[RPBE//rev-vdW-DF2] an adlayer of SiH on Si-terminated tetragonal MoSi2(112), 1.24 nm² cell (remark: not checked against measurements; the surface itself rearranges): E_f per adsorbate at 13.7 nm⁻² (average, referenced to SiH₄(g) and H₂(g)) = 0.30 eV